Calculated properties

| Formula | Case | Theory | Remark | Result |
|---|---|---|---|---|
| PH_ads → H_ads + P_ads on the (111) surface of copper | - | r2SCAN+rVV10//rev-vdW-DF2 | the same calculation in rev-vdW-DF2 missed its lab check | activation energy (E$_a$) relative to the adsorbed reactant state 0.47 eV |
| CHCCHC(ads) → CCHCC(ads) + H(ads) on the Ir(100) surface | - | RPBE//rev-vdW-DF2 | - | activation energy (E$_a$) relative to the adsorbed reactant state 1.11 eV |
| surface reaction cyclo[CH(SiI$_3$)CHCHCHCH]* -> cyclo[CH(SiI$_2$)CHCHCHCH]* + I* on Si-terminated ZrSi$_2$(021) (cell setting with c < a < b) | - | rev-vdW-DF2 | this method missed its lab check | activation energy (E$_a$) relative to the adsorbed reactant state 0.55 eV; apparent activation energy relative to the gas-phase reactant -1.15 eV |
| the reaction SiH2I2* → SiHI2* + H* on Ru/Si-terminated CsCl-type RuSi(110) precovered with 7.2 Cl per nm² | 0.97 nm² cell | optB88-vdW//rev-vdW-DF2 | the same calculation in rev-vdW-DF2 missed its lab check on clean surfaces' barriers; the layer rearranges into a higher form than its reference, and a lower one may exist; an adsorbed state may be short-lived; the surface itself rearranges | activation energy (E$_a$) relative to the adsorbed reactant state 1.10 eV |